Simulation summary

Task: estimate the DFT-HSE06 result for SiO₂ in #180.
Answer: net spin moment 0.00 μB per atom

Task: estimate the DFT-PBEsol result for Ti₅MoAl₂ in #115.
Answer: density ρ 5.09 g/cm^3, formation energy with respect to competing phases 82 meV per atom and density of states at the Fermi energy 1.71 per eV per atom

Task: estimate the DFT-r2SCAN result for MgFeGa in #63.
Answer: max. atomic moment 2.61 μB, magnetization 0.00 T, abs(P(E_F)) 0.00 % and energy of the lowest non-ferromagnetic order relative to the ferromagnetic state -33 meV per magnetic atom

Q: What does DFT-r2SCAN give for Mn₅ZrO₈ in #20?
A: The compression modulus is 144 GPa.